DFT results

Task: estimate the PBE0-D3(BJ)//ωB97X-D3(BJ) result for the gas-phase silylation reaction MoO$_2$Br$_2$ + SiH$_4$ → MoO$_2$(SiH$_3$)Br + HBr (remark: not checked against measurements; a species has a lower, rearranged form).
Answer: reaction enthalpy at 298 K 111.8 kJ/mol

Task: estimate the DFT-HSE06 result for Na on Hf's site in monoclinic HfO2 [P21/c] (net spin 1 μB at charge -2 and 0 μB at charge -3) (remark: one charge is never the lowest (negative U)).
Answer: mass-weighted displacement ΔQ between the charge states (-2/-3) 3.54 amu^½ Å and largest displacement of an atom between the charge states (-2/-3) 0.26 Å